First-principles data

At the DFT-r2SCAN level, Zr-doped Σ7 (0001) twist grain boundary in hcp Ru (solute on the Ru site 1.1 Å away from the interface plane, boundary area of 1.33 nm² per solute atom) (remark: this method missed its lab check) shows an E_seg relative to a substitutional site in bulk Ru (negative if bound) of -0.51 eV.